Calculated properties

1. orthorhombic Ga2Rh in Cmcm: r2SCAN ⟨V_Bader⟩(Rh) 18.1 Å³, ⟨V_Bader⟩(Ga) 13.7 Å³
2. hexagonal Ga2Co3Sr in P6/mmm: r2SCAN ⟨V_Bader⟩(Sr) 17.5 Å³, ⟨V_Bader⟩(Co) 16.1 Å³, ⟨V_Bader⟩(Ga) 15.7 Å³
3. trigonal Cu2LaSrSi2 in P-3m1: r2SCAN ⟨V_Bader⟩(Sr) 19.6 Å³, ⟨V_Bader⟩(La) 22.2 Å³, ⟨V_Bader⟩(Cu) 19.3 Å³, ⟨V_Bader⟩(Si) 26.2 Å³
4. tetragonal In5ZnCa2 in I4/mmm: r2SCAN ⟨V_Bader⟩(Ca) 14.2 Å³, ⟨V_Bader⟩(Zn) 23.8 Å³, ⟨V_Bader⟩(In) 28.8 Å³
5. tetragonal Sc4O5 in I4/m: r2SCAN ⟨V_Bader⟩(Sc) 9.0 Å³, ⟨V_Bader⟩(O) 13.7 Å³
6. tetragonal AlNi3Ca2P4 in P-4m2: r2SCAN ⟨V_Bader⟩(Ca) 12.3 Å³, ⟨V_Bader⟩(Ni) 12.9 Å³, ⟨V_Bader⟩(Al) 5.9 Å³, ⟨V_Bader⟩(P) 20.2 Å³
7. monoclinic Mn2NiO6 in C2/m: r2SCAN+U+rVV10 ⟨V_Bader⟩(Ni) 6.8 Å³, ⟨V_Bader⟩(Mn) 6.8 Å³, ⟨V_Bader⟩(O) 11.9 Å³
8. triclinic Np3CmO8 in P-1: r2SCAN+U ⟨V_Bader⟩(Np) 15.3 Å³, mean atomic basin volume of curium from Bader analysis 16.4 Å³, ⟨V_Bader⟩(O) 12.3 Å³